Calculated properties

compound  space group  method  result  experiment
Co3Se4  C2/m  r2SCAN  ρ 6.93 g cm⁻³; E_hull (compound itself excluded from the hull) 36 meV/atom; atomization energy per atom 3.77 eV/atom; DOS at the Fermi level 0.10 per eV per atom  Co3Se4 (bornhardtite, Fd-3m): density 6.17 g/cm³
Zr2Sc2O7  #35  r2SCAN  ρ 4.76 g cm⁻³; E_hull (compound itself excluded from the hull) 220 meV/atom; atomization energy per atom 7.15 eV/atom  -
Hg3Na5  #193  PBE  ρ 5.11 g cm⁻³; E_hull (compound itself excluded from the hull) 7 meV/atom; atomization energy per atom 0.95 eV/atom; DOS at the Fermi level 0.40 per eV per atom  -
Cs2LiMnO4  Cmc21  r²SCAN+U  ρ 4.39 g cm⁻³; E_hull (compound itself excluded from the hull) -6 meV/atom  -